Calculated properties

ScAgCaTe₃ (space group Cmcm) / r2SCAN+rVV10 / computed band gap 0.65 eV
Al₂SrTeO₆ (space group C2/c) / r2SCAN shifted to the HSE06 gap / onset of direct absorption at 1 per μm 4.76 eV / computed onset above band gap 0.05 eV / onset of direct absorption at 10 per μm 4.80 eV / direct absorption at 589 nm 0.00 per μm / efficiency of an ideal solar cell 0.5 μm thick by direct absorption 0.0 %
C₁₀H₈O₂ (space group P2₁) / r2SCAN+rVV10 / shear modulus 6.5 GPa / Young's modulus 16.6 GPa / Poisson ratio 0.29 / density 1.48 g/cm³ / hydrostatic bulk modulus 12.7 GPa / universal anisotropy index 3.4
URb₅O₅ (space group C2/m) / r2SCAN+U / volume 28.1 Å³ per atom
ZnMg₄Y (space group Pmma) / r2SCAN / reflectance (450 nm) 72 % / reflectance (550 nm) 69 % / reflectance (633 nm) 71 % / reflectance (650 nm) 70 %
Pt₆Ni₂Fe (space group Fmmm) / r2SCAN / plasma frequency 6.49 eV / rms Fermi velocity 6.46 ×10⁵ m/s / resistivity times mean free path 8.53 ×10⁻¹⁶ Ω m² / lowest plasma frequency 5.79 eV / highest plasma frequency 6.85 eV / resistivity times mean free path along best axis 7.60 ×10⁻¹⁶ Ω m²
Hf2VNi (space group P4/mmm) / r2SCAN / states at Fermi level with spin-orbit coupling 0.93 per eV per atom / cohesive energy with spin-orbit coupling 5.53 eV/atom
Pd₃CdK₄O₈ (space group C2/m) / r2SCAN shifted to the HSE06 gap / refractive index at 589 nm (perpendicular to the ab plane) 2.18 / refractive index at 589 nm (along b) 2.65 / refractive index at 589 nm (along a) 2.95
Al₇Y₁₂Ge (space group I4/mcm) / r2SCAN / bulk modulus 62 GPa
RaK₆Br₈ (space group Fm-3m) / r2SCAN+rVV10 / electron density of states mass 0.39 m_e / effective density of conduction states at 300 K 6e+18 per cm³ / distance to the next conduction band 0.78 eV / hole mass 6.7 m_e / hole density of states mass 19 m_e / effective density of valence states at 300 K 2.1e+21 per cm³
LaBa₂GeS₅ (space group Cmc2₁) / HSE06 / computed band gap 0.00 eV
Ca2Cu4ZnGa3 (space group P-4m2) / r2SCAN / formation energy -0.30 eV per atom
GaInCu (space group P4₂/mmc) / r2SCAN / volume 18.4 Å³ per atom
NiCoLaAs₂ (space group I-4m2) / r2SCAN / magnetic moment 0.00 μB per atom
Ag₂IrBa₅ (space group C2/c) / r2SCAN / volume 41.4 Å³ per atom
C₁₀H₈N₄O₁₄SYb₂ (space group C2/c) / r2SCAN+rVV10 / energy above hull 93 meV/atom / cohesive energy 5.30 eV/atom / density 3.14 g/cm³ / formation energy with spin-orbit coupling -1.138 eV/atom